Calculated properties

Ba3SrNi2 [C2/m]; r2SCAN+rVV10; energy of formation: 0.0 eV/atom
FeMnSiV [No. 216]; r2SCAN; energy of formation: -0.4 eV/atom